{"formula": "C16H22N4NiO10S2", "sg": "P-1", "xc": "r²SCAN+rVV10", "energy of formation [eV per atom]": -0.47}
{"formula": "Sr3LaPt2", "sg": "C2/m", "xc": "DFT-r2SCAN", "energy of formation [eV per atom]": -0.78}
{"formula": "Y3O4Cl", "sg": "No. 63", "xc": "DFT-r2SCAN", "energy of formation [eV per atom]": -3.70}
{"formula": "LaCuSe2", "sg": "P2/m", "xc": "r²SCAN+rVV10", "energy of formation [eV per atom]": -1.45}